Crystal  Case  Method  Remark  Long-range diffusion barrier relative to the most stable site, q = +1 [eV]
H_i in amorphous InGaZnO4 with a low mass density of 4.75 g/cm³  168-atom supercell, sample 1  HSE06  a learned potential made the glass; the activation energy is too high, to judge by measurements  1.21